First-principles data

monoclinic samarium(III) phosphate (SmPO$_4$) [P2$_1$/c] / r2SCAN meta-GGA / highest phonon frequency ω$_{max}$ 1181 cm⁻¹ / highest Γ-point LO phonon wavenumber 1181 cm⁻¹ / average phonon wavenumber 473 cm⁻¹ / first-moment Debye temperature 907 K / largest gap in the vibrational density of states (VDOS) 302 cm⁻¹ / vibrational zero-point energy 87.9 meV/atom
orthorhombic CdDyCsTe$_3$ [Cmcm] / r²SCAN+rVV10 / highest phonon frequency ω$_{max}$ 174 cm⁻¹ / highest Γ-point LO phonon wavenumber 174 cm⁻¹ / average phonon wavenumber 89 cm⁻¹ / first-moment Debye temperature 171 K / largest gap in the vibrational density of states (VDOS) 0 cm⁻¹ / vibrational zero-point energy 16.5 meV/atom
monoclinic Mn$_2$P$_3$O$_{10}$ [P2$_1$/m] / r²SCAN+U (remark: has imaginary modes; may be too low, without LO-TO splitting) / highest phonon frequency ω$_{max}$ 1202 cm⁻¹
CaO3 [Aea2] / r2SCAN meta-GGA / highest phonon frequency ω$_{max}$ 928 cm⁻¹ / average phonon wavenumber 363 cm⁻¹ / first-moment Debye temperature 696 K / largest gap in the vibrational density of states (VDOS) 177 cm⁻¹ / vibrational zero-point energy 67.4 meV/atom / specific heat c$_v$ at 298 K 0.864 J/(g K)
orthorhombic WFe$_2$O$_6$ [Pbcn] / r²SCAN+U / highest phonon frequency ω$_{max}$ 848 cm⁻¹ / average phonon wavenumber 377 cm⁻¹ / first-moment Debye temperature 724 K / largest gap in the vibrational density of states (VDOS) 22 cm⁻¹ / vibrational zero-point energy 70.2 meV/atom / specific heat c$_v$ at 298 K 0.429 J/(g K)
monoclinic TiSe$_2$O$_6$ [P2$_1$/c] / r2SCAN meta-GGA / highest phonon frequency ω$_{max}$ 922 cm⁻¹ / average phonon wavenumber 372 cm⁻¹ / first-moment Debye temperature 714 K / largest gap in the vibrational density of states (VDOS) 68 cm⁻¹ / vibrational zero-point energy 69.2 meV/atom / specific heat c$_v$ at 298 K 0.556 J/(g K)
rhombohedral InCdSbSe [R3m] / r²SCAN+rVV10 (remark: may be too low, without LO-TO splitting) / highest phonon frequency ω$_{max}$ 207 cm⁻¹
monoclinic Zn$_3$MgS$_4$ [Pm] / r2SCAN meta-GGA / highest phonon frequency ω$_{max}$ 406 cm⁻¹ / highest Γ-point LO phonon wavenumber 400 cm⁻¹ / average phonon wavenumber 222 cm⁻¹ / first-moment Debye temperature 425 K / largest gap in the vibrational density of states (VDOS) 9 cm⁻¹ / vibrational zero-point energy 41.2 meV/atom
triclinic C$_{12}$H$_{12}$N$_2$O$_6$ [P$\bar{1}$] / r²SCAN+rVV10 / highest phonon frequency ω$_{max}$ 3239 cm⁻¹ / average phonon wavenumber 1099 cm⁻¹ / first-moment Debye temperature 2108 K / largest gap in the vibrational density of states (VDOS) 797 cm⁻¹ / vibrational zero-point energy 204.3 meV/atom / specific heat c$_v$ at 298 K 1.06 J/(g K)
monoclinic LaC$_2$IO$_6$ [C2/c] / r2SCAN meta-GGA / highest phonon frequency ω$_{max}$ 1683 cm⁻¹ / highest Γ-point LO phonon wavenumber 1652 cm⁻¹ / average phonon wavenumber 516 cm⁻¹ / first-moment Debye temperature 989 K / largest gap in the vibrational density of states (VDOS) 290 cm⁻¹ / vibrational zero-point energy 95.9 meV/atom
rhombohedral ThAc$_3$Cs$_3$Se$_8$ [R$\bar{3}$m] / r²SCAN+rVV10 / highest phonon frequency ω$_{max}$ 186 cm⁻¹ / highest Γ-point LO phonon wavenumber 186 cm⁻¹ / average phonon wavenumber 99 cm⁻¹ / first-moment Debye temperature 189 K / largest gap in the vibrational density of states (VDOS) 14 cm⁻¹ / vibrational zero-point energy 18.3 meV/atom
CoIn2GeO6 [R3] / r²SCAN+U / highest phonon frequency ω$_{max}$ 672 cm⁻¹ / highest Γ-point LO phonon wavenumber 666 cm⁻¹ / average phonon wavenumber 355 cm⁻¹ / first-moment Debye temperature 682 K / largest gap in the vibrational density of states (VDOS) 9 cm⁻¹ / vibrational zero-point energy 66.1 meV/atom
trigonal Cd$_2$CaAs$_2$ [P$\bar{3}$m1] / r2SCAN meta-GGA / highest phonon frequency ω$_{max}$ 221 cm⁻¹ / highest Γ-point LO phonon wavenumber 218 cm⁻¹ / average phonon wavenumber 126 cm⁻¹ / first-moment Debye temperature 241 K / largest gap in the vibrational density of states (VDOS) 21 cm⁻¹ / vibrational zero-point energy 23.4 meV/atom
Heusler InPd$_2$Lu / r2SCAN meta-GGA / highest phonon frequency ω$_{max}$ 151 cm⁻¹ / average phonon wavenumber 101 cm⁻¹ / first-moment Debye temperature 194 K / largest gap in the vibrational density of states (VDOS) 0 cm⁻¹ / vibrational zero-point energy 18.8 meV/atom / specific heat c$_v$ at 298 K 0.194 J/(g K)
hexagonal lanthanum tribromide / r²SCAN+rVV10 / highest phonon frequency ω$_{max}$ 189 cm⁻¹ / highest Γ-point LO phonon wavenumber 189 cm⁻¹ / average phonon wavenumber 109 cm⁻¹ / first-moment Debye temperature 209 K / largest gap in the vibrational density of states (VDOS) 0 cm⁻¹ / vibrational zero-point energy 20.3 meV/atom
orthorhombic MnMg$_2$Se$_3$ [Imm2] / r²SCAN+rVV10 / highest phonon frequency ω$_{max}$ 329 cm⁻¹ / highest Γ-point LO phonon wavenumber 329 cm⁻¹ / average phonon wavenumber 179 cm⁻¹ / first-moment Debye temperature 344 K / largest gap in the vibrational density of states (VDOS) 39 cm⁻¹ / vibrational zero-point energy 33.3 meV/atom
hexagonal AlFeSm$_3$S$_7$ [P6$_3$] / r2SCAN meta-GGA / highest phonon frequency ω$_{max}$ 493 cm⁻¹ / highest Γ-point LO phonon wavenumber 491 cm⁻¹ / average phonon wavenumber 205 cm⁻¹ / first-moment Debye temperature 393 K / largest gap in the vibrational density of states (VDOS) 68 cm⁻¹ / vibrational zero-point energy 38.1 meV/atom
orthorhombic barium bromate (Ba(BrO$_3$)$_2$) [Fdd2] / r2SCAN meta-GGA / highest phonon frequency ω$_{max}$ 872 cm⁻¹ / highest Γ-point LO phonon wavenumber 872 cm⁻¹ / average phonon wavenumber 323 cm⁻¹ / first-moment Debye temperature 620 K / largest gap in the vibrational density of states (VDOS) 316 cm⁻¹ / vibrational zero-point energy 60.1 meV/atom
monoclinic rubidium copper trichloride (RbCuCl$_3$) [C2/c] / r²SCAN+rVV10 / highest phonon frequency ω$_{max}$ 304 cm⁻¹ / highest Γ-point LO phonon wavenumber 304 cm⁻¹ / average phonon wavenumber 140 cm⁻¹ / first-moment Debye temperature 268 K / largest gap in the vibrational density of states (VDOS) 35 cm⁻¹ / vibrational zero-point energy 26.0 meV/atom
orthorhombic ZnMg$_2$SeS$_2$ [Cmc2$_1$] / r2SCAN meta-GGA / highest phonon frequency ω$_{max}$ 402 cm⁻¹ / highest Γ-point LO phonon wavenumber 402 cm⁻¹ / average phonon wavenumber 216 cm⁻¹ / first-moment Debye temperature 414 K / largest gap in the vibrational density of states (VDOS) 0 cm⁻¹ / vibrational zero-point energy 40.1 meV/atom
monoclinic K$_6$IBr$_5$ [C2/m] / r²SCAN+rVV10 / highest phonon frequency ω$_{max}$ 168 cm⁻¹ / highest Γ-point LO phonon wavenumber 168 cm⁻¹ / average phonon wavenumber 93 cm⁻¹ / first-moment Debye temperature 178 K / largest gap in the vibrational density of states (VDOS) 0 cm⁻¹ / vibrational zero-point energy 17.3 meV/atom
orthorhombic La$_3$B$_2$N$_4$ [Immm] / r2SCAN meta-GGA / highest phonon frequency ω$_{max}$ 1067 cm⁻¹ / average phonon wavenumber 403 cm⁻¹ / first-moment Debye temperature 774 K / largest gap in the vibrational density of states (VDOS) 143 cm⁻¹ / vibrational zero-point energy 75.0 meV/atom / specific heat c$_v$ at 298 K 0.329 J/(g K)
Cu2ZrSb2O4Se2 [I4/mmm] / r2SCAN meta-GGA (remark: has imaginary modes; may be too low, without LO-TO splitting) / highest phonon frequency ω$_{max}$ 613 cm⁻¹
rhombohedral NbSrF$_6$ [R$\bar{3}$m] / r2SCAN meta-GGA / highest phonon frequency ω$_{max}$ 631 cm⁻¹ / average phonon wavenumber 224 cm⁻¹ / first-moment Debye temperature 429 K / largest gap in the vibrational density of states (VDOS) 20 cm⁻¹ / vibrational zero-point energy 41.6 meV/atom / specific heat c$_v$ at 298 K 0.595 J/(g K)